* ZrO2 in the monoclinic P21/c phase with cation-site fractions of 3.12% Al and 3.12% Y and a compensating O-site vacancy fraction of 1.56%, fully relaxed Zr30AlYO63 supercell, one special quasi-random structure: HSE06 hybrid DFT mean static dielectric constant at fixed strain 19.3, smallest principal value of εr^S (static) 16.7, second-largest principal static permittivity at constant strain 20.1, ε_max^S (static, largest principal value) 21.0
* Al-doped polar orthorhombic ZrO2 (Pca2₁) with Al on 6.25% of cation sites and charge-compensating vacancies on 1.56% of O sites, (001) thin film under 0% biaxial strain, one quasirandom Zr30Al2O63 supercell: r2SCAN+rVV10 (remark: not checked against measurements) mean static dielectric constant at fixed strain 29.1, static dielectric constant perpendicular to the film plane at constant strain 38.1, mean optical dielectric constant 4.94, εa at fixed strain (static, long axis) 20.9, static dielectric constant along b at fixed strain 28.3, κ along the polar axis c (static, fixed strain) 38.1
* orthorhombic Pca2_1 ZrO2 with La and Ti on 12.5% and 6.25% of the cation sites and compensating V_O on 3.12% of the O sites, fully relaxed Zr26La4Ti2O62 supercell, one special quasi-random structure: HSE06 hybrid DFT (remark: the polar phase is strongly distorted; linear only in small fields) mean static dielectric constant at fixed strain 37.7, εa at fixed strain (static, long axis) 25.0, static dielectric constant along b at fixed strain 36.8, κ along the polar axis c (static, fixed strain) 51.4
* rutile TiO2 with 2 Ti replaced by Al and 1 oxygen vacancy in a supercell of 8 formula units, lowest arrangement found, (110) film strained 50% of the way to the lattice of MoO2, space group Cm, the ideal rutile cell's axes a ≤ b, single domain at 0 K and fixed strain: DFT (PBEsol) (remark: the same calculation in r2SCAN+rVV10 missed its lab check; the cell is polar, so this may be a frozen ferroelectric's response; undoped rutile TiO2 comes out much too soft) ⟨εs⟩ 64.7, out-of-plane static κ 33.5, static dielectric constant ε0 in the a direction 40.6, zero-frequency dielectric constant for E ∥ b 40.6, static dielectric constant along c 113
* Sc-doped monoclinic Hf0.5Zr0.5O2 (P21/c) with Sc on 6.25% of cation sites and charge-compensating vacancies on 1.56% of O sites, in-plane lattice fixed to the polar phase's (001) plane at 0% biaxial strain, most stable orientation of this phase, one Hf15Zr15Sc2O63 special quasirandom structure: DFT (PBEsol) (remark: not checked against measurements) mean static dielectric constant at fixed strain 19.1, clamped out-of-plane static dielectric constant with the long axis normal to the film and the 2-fold axis in-plane 16.2, mean optical dielectric constant 5.10, smallest principal value of εr^S (static) 16.0, second-largest principal static permittivity at constant strain 20.4, ε_max^S (static, largest principal value) 21.0
* orthorhombic Pca2_1 Hf0.5Zr0.5O2 with Y and Ga on 6.25% and 6.25% of the cation sites and compensating V_O on 3.12% of the O sites, fully relaxed Hf14Zr14Y2Ga2O62 supercell, one special quasi-random structure: r2SCAN meta-GGA mean static dielectric constant at fixed strain 24.4, εa at fixed strain (static, long axis) 20.2, static dielectric constant along b at fixed strain 24.0, κ along the polar axis c (static, fixed strain) 29.0
* Bi-doped polar orthorhombic HfO2 (Pca2₁) with Bi on 12.5% of cation sites and charge-compensating vacancies on 3.12% of O sites, fully relaxed Hf28Bi4O62 supercell, one special quasi-random structure: DFT-LDA mean static dielectric constant at fixed strain 24.5, εa at fixed strain (static, long axis) 22.0, static dielectric constant along b at fixed strain 25.3, κ along the polar axis c (static, fixed strain) 26.2
* monoclinic (P21/c) ZrO2 with Gd on 12.5% of the cation sites and Nb on 12.5% of the cation sites, stress-free, one quasi-random Zr24Gd4Nb4O64 cell: DFT-LDA mean static dielectric constant at fixed strain 21.2, smallest principal value of εr^S (static) 16.8, second-largest principal static permittivity at constant strain 22.2, ε_max^S (static, largest principal value) 24.5
* P42/nmc tetragonal ZrO2 containing 12.5% titanium on the metal sites, in-plane lattice fixed to the polar phase's (111) plane at 0% biaxial strain, most stable orientation of this phase, one Zr28Ti4O64 special quasirandom structure: r2SCAN+rVV10 (remark: this method missed its lab check; the tetragonal cell is distorted, and is tetragonal only on average) mean static dielectric constant at fixed strain 48.9, out-of-plane static permittivity at fixed strain, fourfold axis about 55° from the film normal 49.1, smallest principal value of εr^S (static) 19.2, second-largest principal static permittivity at constant strain 61.1, ε_max^S (static, largest principal value) 66.4
* tetragonal (P42/nmc) ZrO2, clamped to the polar phase's (011) plane at 0% biaxial strain, in its own lowest orientation: DFT-LDA (remark: the same calculation in r2SCAN+rVV10 missed its lab check) mean static dielectric constant at fixed strain 45.6, out-of-plane static permittivity at fixed strain, fourfold axis in plane 58.6, smallest principal value of εr^S (static) 19.4, second-largest principal static permittivity at constant strain 58.6, ε_max^S (static, largest principal value) 58.9
* Pb-doped monoclinic HfO2 (P21/c) with Pb on 9.38% of cation sites and charge-compensating vacancies on 4.69% of O sites, fully relaxed Hf29Pb3O61 supercell, one special quasi-random structure: HSE06 hybrid DFT mean static dielectric constant at fixed strain 19.1, smallest principal value of εr^S (static) 16.8, second-largest principal static permittivity at constant strain 19.9, ε_max^S (static, largest principal value) 20.6
* Y,Ge-codoped t-ZrO2 (P42/nmc) with 6.25% Y and 3.12% Ge on the cation sublattice and 1.56% of O sites vacant for charge compensation, fully relaxed Zr29Y2GeO63 supercell, one special quasi-random structure: DFT (PBEsol) (remark: the same calculation in r2SCAN+rVV10 missed its lab check) mean static dielectric constant at fixed strain 36.5, smallest principal value of εr^S (static) 23.6, second-largest principal static permittivity at constant strain 40.6, ε_max^S (static, largest principal value) 45.4
* monoclinic (P21/c) Hf0.75Zr0.25O2 with Al on 12.5% of the cation sites and compensating vacancies on 3.12% of the O sites, stress-free, one quasi-random Hf21Zr7Al4O62 cell: r2SCAN meta-GGA mean static dielectric constant at fixed strain 18.0, smallest principal value of εr^S (static) 14.9, second-largest principal static permittivity at constant strain 18.6, ε_max^S (static, largest principal value) 20.4
* Ruddlesden-Popper Sr3Ti2O7 with 2 Ca for Sr in 2 formula units, lowest arrangement found, stress-free, space group Cc, the ideal Ruddlesden-Popper cell's axes a ≤ b, single domain at 0 K and fixed strain: DFT-LDA (remark: the same calculation in r2SCAN+rVV10 missed its lab check; the cell is polar, so this may be a frozen ferroelectric's response) ⟨εs⟩ 56.4, static dielectric constant ε0 in the a direction 71.2, zero-frequency dielectric constant for E ∥ b 71.2, static dielectric constant along c 26.6
* P42/nmc tetragonal HfO2 containing 3.12% lutetium and 3.12% tantalum on the metal sites, fully relaxed Hf30LuTaO64 supercell, one special quasi-random structure: HSE06 hybrid DFT (remark: the same calculation in r2SCAN+rVV10 missed its lab check; the tetragonal cell is distorted, and is tetragonal only on average; the cell is held, and may deform if free; functionals disagree widely) mean static dielectric constant at fixed strain 32.0, smallest principal value of εr^S (static) 18.9, second-largest principal static permittivity at constant strain 31.7, ε_max^S (static, largest principal value) 45.4
* monoclinic Hf0.5Zr0.5O2 of space group P21/c doped with La at a 3.12% cation-site fraction and F at a 1.56% anion-site fraction, fully relaxed Zr16Hf15LaO63F supercell, one special quasi-random structure: r2SCAN meta-GGA mean static dielectric constant at fixed strain 19.2, smallest principal value of εr^S (static) 15.8, second-largest principal static permittivity at constant strain 20.1, ε_max^S (static, largest principal value) 21.7